Computed values

When an In atom (bonded to 5 O; 3.62 Å from the defect) at an O vacancy (charge +2; the missing O was bonded to 1 Ga and 2 Zn; nearest metals Ga at 2.0 Å, Zn at 2.1 Å, Zn at 2.7 Å, Ga at 3.1 Å and Ga at 3.1 Å) in amorphous InGaZnO4 (cooled at 3 K/ps) is calculated with DFT-r2SCAN (remark: such values missed their lab check, which had only other elements; a learned potential made the glass; the structure isn't a minimum in HSE06; includes a lasting rearrangement of the glass), the QCC C_Q for In-115 is -287 MHz and the η$_Q$ is 0.41.